Computed values

Compound, Space group, System, Functional, Calculated band gap [eV]
Sr2TeSe2, I4/mmm, -, DFT-HSE06, 1.44
Ni2In-type SrF2, -, P = 6 GPa, DFT-HSE06, 8.63